Simulation summary

V2Ti2ZrN5 [I4/mmm], (0 0 1) surface, 10.6-Å-thick slab by hybrid DFT (HSE06) → work function 3.04 eV
NiCu2AsS4 [I-42m], (1 0 0) surface, 13.0-Å-thick slab by hybrid DFT (HSE06) → work function 5.39 eV
MoNiB2, (001) film, about 13 Å thick (on the ordered crystal's own axes) by HSE12 → work function 4.67 eV
Pd2ZrLa [P4/mmm], (1 1 0) surface, 9.5-Å-thick slab by DFT (PBEsol) → work function 3.14 eV
NbPd2 [Immm], (010) surface, 7.8 Å film by HSE03 → work function 4.26 eV
CuPdHf4 [P4/mmm], (1 1 0) surface, 6.7-Å-thick slab by DFT (PBEsol) → work function 3.92 eV
ScZrGe [P4/nmm], (001) surface, 7.5 Å film by DFT (r2SCAN) → work function 3.01 eV
Zr2HfN [Cmc2_1], (1 0 0) surface, 4.8-Å-thick slab by DFT (r2SCAN) → work function 3.22 eV
Mo4W2Nb [Fmmm], (1 1 0) surface, 5.1-Å-thick slab by DFT (LDA) → work function 4.01 eV
ordered Ba0.5Sr0.5Ge [Pmc2_1], (0 1 0) surface, 12.5-Å-thick slab by DFT (PBEsol) → work function 2.55 eV
ZnCu2La3 [P4/mmm], (1 1 0) surface, 7.7-Å-thick slab by HISS → work function 2.95 eV
Ni2V4P3 [Amm2], (0 1 0) surface, 15.7-Å-thick slab by HISS → work function 4.19 eV
Al4Cu2Ti [R3m], (11-20) surface, 7.0-Å-thick slab by SG4 → work function 3.89 eV
CuRh3Sc4 [P4/mmm], (1 1 0) surface, 11.2-Å-thick slab by r2SCAN+SOC → work function 3.90 eV
Sn6CuAu2Ni3 [P-31m], (10-10) surface, 12.2-Å-thick slab by r2SCAN+rVV10 → work function 4.67 eV
Zn5Pd6Y, (010) slab, film thickness ca. 12 Å, Miller indices {110} in the underlying tetragonal lattice, Pt substitution at the outermost Pd positions by hybrid DFT (HSE06) → work function 4.64 eV
CuBr2 [C2/m], sheet, 3 layers by r2SCAN+rVV10 → work function 6.22 eV
RhTiSi, (100) slab, thickness ~12 Å, Nb replacing the outermost Ti atoms by DFT (r2SCAN) (remark: doubtful) → work function 3.47 eV
Ru3Nb2Ti [P4/mmm], (1 1 0) surface, 10.7-Å-thick slab by r2SCAN+SOC → work function 4.43 eV
AlCu4Y5 [P4/mmm], (1 1 0) surface, 4.9-Å-thick slab by DFT (r2SCAN) → work function 3.18 eV
CoRh2, (0001) slab, thickness ≈ 13 Å, indexed as {111} in the underlying cubic cell by hybrid DFT (HSE06) (remark: doubtful) → work function 5.04 eV
MgIn3Sn2, (010) film, about 14 Å thick (on the ordered crystal's own axes) by DFT (r2SCAN) → work function 4.20 eV
PtZr2Si2Ge [Pmn2_1], (1 0 0) surface, 4.0-Å-thick slab by r2SCAN+SOC → work function 4.65 eV
Au2Ni, (001) slab, thickness ~13 Å, Ag replacing the outermost Au atoms by DFT (LDA) → work function 4.42 eV
MoCo2, (001) film, about 8 Å thick ({0001} on the underlying hexagonal axes), with Ru for the outermost Co by DFT (PBEsol) → work function 5.18 eV
Ga5CuCo4 [P4/mmm], (1 1 0) surface, 4.0-Å-thick slab by DFT (PBEsol) → work function 4.77 eV
Al2GaMg2 [P2/m], (1 0 0) surface, 13.0-Å-thick slab by DFT (PBEsol) → work function 3.73 eV
ScZrIn [P63/mmc], (10-10) surface, 13.0 Å film by DFT (r2SCAN) → work function 3.58 eV
Nb2TaHfC4 [R3m], (11-20) surface, 4.8-Å-thick slab by DFT (PBEsol) → work function 3.95 eV
Sn3GaSc2, (001) slab, thickness t ≈ 8 Å (ordered-cell indices), Al substitution at the outermost Sn sites by MVS → work function 3.68 eV
IrTaHf2 [P4/mmm], (1 1 0) surface, 9.2-Å-thick slab by HSEsol → work function 4.38 eV
GaZn3Cu [Cmcm], (1 0 0) surface, 8.6-Å-thick slab by hybrid DFT (HSE06) → work function 4.55 eV